Calculations on Li2SrV2O7 (space group Cmcm) with DFT-r2SCAN yield a max. atomic spin moment m_s of 0.000 Bohr magnetons. With DFT-PBE, we obtain for MnS2 (space group Pnnm) (+4.5% biaxial strain in the (001) plane) a max. atomic spin moment m_s of 1.629 Bohr magnetons, an E_strained − E_unstrained of 43.91 meV per atom and a mean in-plane stress σ_∥ (positive = tensile) of 9.560 GPa. As measured, unstrained MnS2 (Pa-3) has an ordered moment of 5 μB (for Mn, 4.2 K). Calculations on CrBr2 (space group C2/m) (at 3 GPa) with DFT-r2SCAN (remark: not the ground state) yield a max. atomic spin moment m_s of 3.554 Bohr magnetons. With DFT-PBE, we obtain for LiHFePO5 (space group P-1) (spins ferromagnetic) a max. atomic spin moment m_s of 4.107 Bohr magnetons. With PBE+U, we obtain for Li2ZrMn3O8 (space group Cc) a max. atomic spin moment m_s of 3.850 Bohr magnetons. With DFT-PBEsol, we obtain for MnSe (space group P6₃/mmc) (-0.5% uniaxial strain parallel to [0001]) a max. atomic spin moment m_s of 3.846 Bohr magnetons, an E_strained − E_unstrained of 0.157 meV per atom and a uniaxial tensile stress (negative in compression) of -0.501 GPa. Calculations on MnHgS₂ (space group Cm) (biaxial ε_∥ = -2.4%, (001) plane) with RPBE yield a max. atomic spin moment m_s of 4.406 Bohr magnetons. With DFT (LDA), we obtain for Ni3SO6 (space group R3) (remark: not the ground state) a max. atomic spin moment m_s of 1.545 Bohr magnetons. Calculations on spinel VMg₂O₄ (FM ordering) with revPBE yield a max. atomic spin moment m_s of 0.943 Bohr magnetons. Calculations on VMnAgF₆ (space group C2) with DFT-r2SCAN yield a max. atomic spin moment m_s of 4.630 Bohr magnetons. Calculations on MnS (space group R3̄m) (biaxial ε_∥ = +1.2%, (0001) plane) with DFT (LDA) yield a max. atomic spin moment m_s of 3.955 Bohr magnetons and a hole effective mass (harmonic mean over directions) of 0.252 m₀. As measured, unstrained MnS (α, Fm-3m) has an ordered moment of 5 μB (for Mn, 4.2 K). With DFT-r2SCAN, we obtain for KCo4SbO7 (space group Cmc21) a max. atomic spin moment m_s of 2.580 Bohr magnetons.